3R-niobium disulphide, 2D form, 2 layers / PBE+D3(BJ) / mean nearest-neighbour (NN) spacing: 2.468 Å / thickness t measured between outermost atomic centres: 9.075 Å / average spacing between neighboring layers: 5.936 Å
SnCSi6 (11-20) [R3m, no. 160], 7.5 Å film / PBEsol / mean nearest-neighbour (NN) spacing: 2.116 Å / film thickness (nucleus to nucleus): 5.755 Å / minimum atomic pair distance r_min: 1.887 Å
InGaAl2P4 (010) [Cm, no. 8], 6.0 Å film / PBE / mean nearest-neighbour (NN) spacing: 2.379 Å / film thickness (nucleus to nucleus): 4.574 Å / minimum atomic pair distance r_min: 2.327 Å
Pd2LiBi (110) [P4/mmm, no. 123], 7.2 Å film / PBEsol / mean nearest-neighbour (NN) spacing: 2.711 Å / film thickness (nucleus to nucleus): 5.176 Å / minimum atomic pair distance r_min: 2.600 Å
bulk Janus 3R-MoSSe, 2D form, 2 layers / PBE+D3(BJ) / mean nearest-neighbour (NN) spacing: 2.446 Å / thickness t measured between outermost atomic centres: 9.403 Å / average spacing between neighboring layers: 6.160 Å
TiMoC [I-4m2], (100) surface, 8.5 Å film / r2SCAN / mean nearest-neighbour (NN) spacing: 2.041 Å / film thickness (nucleus to nucleus): 6.640 Å / minimum atomic pair distance r_min: 1.986 Å
Pb5S2Se2Te (100) [I4mm, no. 107], 6.5 Å film / PBEsol / mean nearest-neighbour (NN) spacing: 2.738 Å / film thickness (nucleus to nucleus): 4.603 Å / minimum atomic pair distance r_min: 2.512 Å
CdCoCl4 [C2/m, no. 12], 2D form, 2 layers / rev-vdW-DF2 / mean nearest-neighbour (NN) spacing: 2.479 Å / thickness t measured between outermost atomic centres: 8.598 Å / average spacing between neighboring layers: 5.761 Å
LiLaBi2 [P4/nmm], (100) surface, 9.1 Å film / PBEsol / mean nearest-neighbour (NN) spacing: 2.925 Å / film thickness (nucleus to nucleus): 6.852 Å / minimum atomic pair distance r_min: 2.609 Å
CuAl2-type Ta2Ni (101), 9.6 Å film / PBE / mean nearest-neighbour (NN) spacing: 2.542 Å / film thickness (nucleus to nucleus): 7.960 Å / minimum atomic pair distance r_min: 2.433 Å
Heusler VMn2Al (110) [Fm-3m, no. 225], 4.1 Å film / PBE (remark: doubtful) / mean nearest-neighbour (NN) spacing: 2.404 Å / film thickness (nucleus to nucleus): 2.746 Å / minimum atomic pair distance r_min: 2.360 Å
Al2Cu, (101)-oriented slab, about 8 Å thick, with Ru for the outermost Cu / PBEsol / mean nearest-neighbour (NN) spacing: 2.424 Å / thickness t measured between outermost atomic centres: 6.568 Å / nearest-neighbour distance from a substitution site to the rest of the slab: 2.399 Å
ordered W0.5Mo0.5Si2 (010) [Cmmm, no. 65], 7.9 Å film / PBE / mean nearest-neighbour (NN) spacing: 2.541 Å / film thickness (nucleus to nucleus): 6.346 Å / minimum atomic pair distance r_min: 2.524 Å
ScSbSeTe2 [R3m, no. 160], 2D form, 2 layers / PBE+D3(BJ) / mean nearest-neighbour (NN) spacing: 2.880 Å / thickness t measured between outermost atomic centres: 16.77 Å / average spacing between neighboring layers: 9.873 Å
GaBiSb6Se4Te8, 2D form / PBEsol / mean nearest-neighbour (NN) spacing: 2.873 Å / thickness t measured between outermost atomic centres: 7.069 Å / a-axis length: 8.310 Å / unit-cell parameter b: 14.37 Å / mean separation ⟨d⟩ between bismuth and its 6 closest neighbors: 3.022 Å / mean separation ⟨d⟩ between gallium and its 6 closest neighbors: 2.774 Å
LaLuY2O6 (010) [Cm, no. 8], 5.5 Å film / r2SCAN / mean nearest-neighbour (NN) spacing: 2.164 Å / film thickness (nucleus to nucleus): 4.517 Å / minimum atomic pair distance r_min: 2.010 Å
HfC, (001) film, about 12 Å thick, with Zr for the outermost Hf / PBEsol / mean nearest-neighbour (NN) spacing: 2.272 Å / thickness t measured between outermost atomic centres: 9.266 Å / nearest-neighbour distance from a substitution site to the rest of the slab: 2.235 Å
Hf2TiSe6 [C2/m, no. 12], 2D form, 2 layers / PBE+D3(BJ) / mean nearest-neighbour (NN) spacing: 2.606 Å / thickness t measured between outermost atomic centres: 9.294 Å / average spacing between neighboring layers: 6.040 Å
InAlN2 [Pmc21], (010) surface, 5.8 Å film / PBE / mean nearest-neighbour (NN) spacing: 1.931 Å / film thickness (nucleus to nucleus): 3.607 Å / minimum atomic pair distance r_min: 1.877 Å
GaIn2NAs2 [I-4m2], (100) surface, 8.0 Å film / PBE / mean nearest-neighbour (NN) spacing: 2.326 Å / film thickness (nucleus to nucleus): 6.741 Å / minimum atomic pair distance r_min: 2.147 Å
NaLaGa8 [C2/m], (010) surface, 6.6 Å film / PBE / mean nearest-neighbour (NN) spacing: 2.771 Å / film thickness (nucleus to nucleus): 4.797 Å / minimum atomic pair distance r_min: 2.617 Å
TlBiS2 (thallium bismuth sulfide) [R-3m, no. 166], (11-20) face, 8.2 Å film / PBEsol / mean nearest-neighbour (NN) spacing: 2.688 Å / film thickness (nucleus to nucleus): 6.455 Å / minimum atomic pair distance r_min: 2.564 Å
rock salt aluminum arsenide (001), 13.1 Å film / r2SCAN / mean nearest-neighbour (NN) spacing: 2.579 Å / film thickness (nucleus to nucleus): 10.71 Å / minimum atomic pair distance r_min: 2.541 Å
Nb2CN (100) [Imm2, no. 44], 9.0 Å film / PBE / mean nearest-neighbour (NN) spacing: 2.152 Å / film thickness (nucleus to nucleus): 7.306 Å / minimum atomic pair distance r_min: 2.019 Å